Task: estimate the DFT (r2SCAN) result for wurtsalt ZnZrN$_{2}$ [No. 156].
Answer: compression modulus 193 GPa

Task: estimate the DFT (r2SCAN) result for Li3LaAs2 [P-3m1].
Answer: compression modulus 54 GPa